DFT results

According to harmonic transition-state theory on RPBE//rev-vdW-DF2, the reaction cyclo[C(CHCH)CCCHCH]* → cyclo[C(CHC)CCCHCH]* + H* on Ru(10-15) has a log₁₀ of the forward rate constant kf (s⁻¹) at 200 °C of 8.6, a log₁₀ of the forward rate constant kf (s⁻¹) at 300 °C of 9.4, a log₁₀ of the forward rate constant kf (s⁻¹) at 400 °C of 10.0 and a common logarithm of the rate constant of the back reaction in s⁻¹ per site, at 300 °C and unit coverages of 5.3. At the r2SCAN on HSE06 geometries level, the vacancy–O complex (VSi–OC) in 3C-SiC (3C polytype, charge 0, spin 1, about C3v symmetry) (remark: such values missed their lab check; not corrected for spin contamination) shows a spin-spin contribution to the zero-field splitting D of 2105 MHz and an absolute value of the rhombic ZFS parameter E (spin-spin part) of 0.00 MHz. According to ωB97X-D3(BJ), gaseous ZrClBr3⁻ (doublet, anion of: tribromochlorozirconium) has a charge on the Zr atom from Hirshfeld population analysis (HPA) of 0.30 e, a charge on the Cl atom from Hirshfeld population analysis (HPA) of -0.32 e, a per-atom Br Hirshfeld charge of -0.32 e, a Hirshfeld spin population on the Zr atom of 0.82, a Hirshfeld spin population on the Cl atom of 0.04 and a Hirshfeld spin population per Br atom of 0.04. At the r2SCAN+rVV10 level, an N atom (in CH5AlN; bonded to 2 H and Al; accepting an H bond from O) of the adsorbed product of the step O-AlMe2* + NH3 → O-AlMe(NH2)* + CH4 (earlier: AlMe3 monomer binds at O-H and loses Me as CH4) on silanol-terminated SiO2 (α-cristobalite, (101) face) with 4.9 single ≡Si–OH sites per nm² (coverage 0.61 per nm²) (remark: the product may have lower forms) shows a distance from N to its nearest bonded H neighbour of 1.01 Å, a longest N–H bond of 1.02 Å, a nitrogen–aluminum bond length of 1.85 Å, a r(H···A) as hydrogen-bond acceptor from O–H of 1.60 Å and a vertical offset Δz from the highest non-H atom of the pre-adsorption surface of 1.3 Å.